First-principles data

formula, system, functional, Hirshfeld charge on Br [e], partial charge (Hirshfeld) of the C not bound to any H [e], lowest net charge of one CH group from Hirshfeld population analysis [e], max. signed Hirshfeld charge on one CH group [e], Hirshfeld spin density on Br, Hirshfeld spin density on the carbon bearing no hydrogen atoms
gaseous C6H5Br⁺, "doublet, cation of: bromobenzene", ωB97X-D3(BJ), 0.30, 0.06, 0.11, 0.20, 0.27, 0.23